Formula; Symmetry; Method; Abbe coefficient
cesium dichloroiodate; R-3m, rhombohedral; r2SCAN+rVV10 shifted to the HSE06 gap; 21
FrIBr2; R-3m, rhombohedral; r2SCAN+rVV10 shifted to the HSE06 gap; 13
C12H6F4; P-1; r2SCAN+rVV10 shifted to the HSE06 gap; 10
Rb2ZrBr8; C2/m; r2SCAN+rVV10 shifted to the HSE06 gap; 9.0
C8H5F3N2O; P-1, triclinic; r2SCAN+rVV10 shifted to the HSE06 gap; 13
MgBaF6; C2/m, monoclinic; r2SCAN shifted to the HSE06 gap; 6.5
fluoroperoxyl; Cm, monoclinic; r2SCAN+rVV10 shifted to the HSE06 gap; 18
C12H13N3; P-1, triclinic; r2SCAN+rVV10 shifted to the HSE06 gap; 11
RaCl4; C2/m, monoclinic; r2SCAN+rVV10 shifted to the HSE06 gap; 14
AgCd3Zr3F20; P63/m; r2SCAN shifted to the HSE06 gap; 3.6
C14H11BrClNO; P-1, triclinic; r2SCAN+rVV10 shifted to the HSE06 gap; 5.8
C17H17ClN2O2; Pc, monoclinic; r2SCAN+rVV10 shifted to the HSE06 gap; 6.4